First-principles data

Calculations on one iron atom on an unsupported, defect-free monolayer of 1T-TiS₂ (at the energy maximum along the penetration reaction coordinate) with r²SCAN+rVV10 yield a ΔE_def(sheet) of 2.84 eV.